At the optB88-vdW//rev-vdW-DF2 level, ε-H$_{2}$Hf in I4/mmm (remark: not checked against measurements) shows a harmonic-phonon reaction enthalpy for formation from solid Hf and H$_{2}$ gas (298 K, 1 bar) of -0.467 eV atom⁻¹.
According to RPBE//rev-vdW-DF2, C36 TaZn$_{2}$ in P6$_{3}$/mmc (remark: not checked against measurements) has a ΔH$_{f}$(298 K), harmonic approximation of -0.062 eV atom⁻¹.
According to optB88-vdW//rev-vdW-DF2, CdCl2-type I$_{2}$Ni in R$\bar{3}$m (remark: not checked against measurements; open d shells are described poorly without a U) has a harmonic-phonon reaction enthalpy for formation from solid Ni and I2 gas (298 K, 1 bar) of -0.442 eV atom⁻¹.
At the rev-vdW-DF2 level, AlBr$_{3}$ in P2$_{1}$/c (remark: not checked against measurements) shows a harmonic-phonon reaction enthalpy for formation from solid Al and Br$_{2}$ gas (298 K, 1 bar) of -1.314 eV atom⁻¹.
At the r2SCAN+rVV10//rev-vdW-DF2 level, beta-I$_{2}$Zr (remark: not checked against measurements) shows a harmonic-phonon reaction enthalpy for formation from solid Zr and I2 gas (298 K, 1 bar) of -1.307 eV atom⁻¹.
At the RPBE//rev-vdW-DF2 level, NbBr4 in C2/m (remark: not checked against measurements) shows a harmonic-phonon reaction enthalpy for formation from solid Nb and Br$_{2}$ gas (298 K, 1 bar) of -0.855 eV atom⁻¹.
At the r2SCAN+rVV10//rev-vdW-DF2 level, B2 RuSi shows a ΔH$_{f}$(298 K), harmonic approximation of -0.665 eV atom⁻¹.
According to RPBE//rev-vdW-DF2, α-B$_{6}$O (remark: not checked against measurements) has an enthalpy of formation at 298 K from α-boron and O$_{2}$ gas at 1 bar (harmonic approximation) of -0.642 eV atom⁻¹.
According to optB88-vdW//rev-vdW-DF2, Nb$_{3}$P in P4$_{2}$/n (remark: not checked against measurements) has a formation enthalpy at 298 K including harmonic vibrational contributions, with solid Nb and black phosphorus as reference states of -0.622 eV atom⁻¹.
At the r2SCAN+rVV10//rev-vdW-DF2 level, tetragonal P$_{2}$Zn$_{3}$ (remark: not checked against measurements) shows a formation enthalpy at 298 K including harmonic vibrational contributions, with solid Zn and black phosphorus as reference states of -0.260 eV atom⁻¹.
According to RPBE//rev-vdW-DF2, Al$_{3}$Mo in C2/m has a ΔH$_{f}$(298 K), harmonic approximation of -0.303 eV atom⁻¹.
According to r2SCAN+rVV10//rev-vdW-DF2, Al$_{4}$Mo in Cm has a ΔH$_{f}$(298 K), harmonic approximation of -0.248 eV atom⁻¹.
At the optB88-vdW//rev-vdW-DF2 level, Br$_{2}$Ni in R$\bar{3}$m (remark: not checked against measurements; open d shells are described poorly without a U) shows a harmonic-phonon reaction enthalpy for formation from solid Ni and Br$_{2}$ gas (298 K, 1 bar) of -0.659 eV atom⁻¹.
At the optB88-vdW//rev-vdW-DF2 level, Rh2P in Fm-3m (remark: not checked against measurements) shows a formation enthalpy at 298 K including harmonic vibrational contributions, with solid Rh and black phosphorus as reference states of -0.684 eV atom⁻¹.
At the RPBE//rev-vdW-DF2 level, Co3C in Pnma (remark: not checked against measurements) shows a ΔH$_{f}$(298 K), harmonic approximation of 0.141 eV atom⁻¹.
At the rev-vdW-DF2 level, Br$_{5}$Nb in Pnma (remark: not checked against measurements) shows a harmonic-phonon reaction enthalpy for formation from solid Nb and Br$_{2}$ gas (298 K, 1 bar) of -1.121 eV atom⁻¹.
According to optB88-vdW//rev-vdW-DF2, Cl$_{4}$V in P2$_{1}$/c (remark: not checked against measurements; open d shells are described poorly without a U) has a harmonic-phonon reaction enthalpy for formation from solid V and Cl$_{2}$ gas (298 K, 1 bar) of -1.364 eV atom⁻¹.
At the optB88-vdW//rev-vdW-DF2 level, RhF5 in P21/c (remark: not checked against measurements; open d shells are described poorly without a U) shows a harmonic-phonon reaction enthalpy for formation from solid Rh and F$_{2}$ gas (298 K, 1 bar) of -1.463 eV atom⁻¹.
According to optB88-vdW//rev-vdW-DF2, Hf2Si in I4/mcm has a ΔH$_{f}$(298 K), harmonic approximation of -0.672 eV atom⁻¹.
At the optB88-vdW//rev-vdW-DF2 level, OTi$_{3}$ in P$\bar{3}$1c (remark: not checked against measurements) shows a harmonic-phonon reaction enthalpy for formation from solid Ti and O$_{2}$ gas (298 K, 1 bar) of -1.519 eV atom⁻¹.
According to optB88-vdW//rev-vdW-DF2, Ir2P in Fm-3m (remark: not checked against measurements) has a formation enthalpy at 298 K including harmonic vibrational contributions, with solid Ir and black phosphorus as reference states of -0.322 eV atom⁻¹.
According to RPBE//rev-vdW-DF2, O1-CoO$_{2}$ in P$\bar{3}$m1 (remark: not checked against measurements; has imaginary modes; open d shells are described poorly without a U) has a harmonic-phonon reaction enthalpy for formation from solid Co and O$_{2}$ gas (298 K, 1 bar) of -0.669 eV atom⁻¹.
According to r2SCAN+rVV10//rev-vdW-DF2, rock-salt VC in Fm-3m (remark: not checked against measurements) has a ΔH$_{f}$(298 K), harmonic approximation of -0.592 eV atom⁻¹.
At the RPBE//rev-vdW-DF2 level, A15 SiV$_{3}$ in Pm$\bar{3}$n shows a ΔH$_{f}$(298 K), harmonic approximation of -0.453 eV atom⁻¹.